Computed values

| crystal | symmetry | case | method | remark | result |
|---|---|---|---|---|---|
| α-alumina | R-3c | Ge–Si defect pair (Ge<sub>Al</sub>–Si<sub>Al</sub>), charge +1, spin 1/2, about C1 symmetry, nucleus: O with 3 Al at 1.85 to 2.00 Å and 1 Ge at 1.87 Å, 1.87 Å from the atom with the most spin | r2SCAN on HSE06 geometries | this charge is never the stable one; in a test radical the isotropic part was over 25% off the all-electron value | isotropic ¹⁷O hyperfine coupling a -96.7 MHz; axial ¹⁷O hyperfine coupling b (A∥ = a + 2b) -14.3 MHz |
| cubic Y2O3 | Ia-3 | Ge on Y's site next to a vacancy of O, charge -2, spin 1/2, on the Y site with 6 O at a mean 2.28 Å, about C1 symmetry, nucleus: O with 1 Ge at 1.93 Å and 3 Y at 2.23 to 2.34 Å, 1.93 Å from the atom with the most spin | HSE06 | - | isotropic ¹⁷O hyperfine coupling a -7.52 MHz; axial ¹⁷O hyperfine coupling b (A∥ = a + 2b) -7.94 MHz; quadrupole coupling eQVzz/h of ¹⁷O -4.85 MHz; field-gradient asymmetry η 0.14; net spin on the atom (in its Voronoi cell) 0.054 electrons; net s spin on the atom (in its PAW sphere) 0.001 electrons |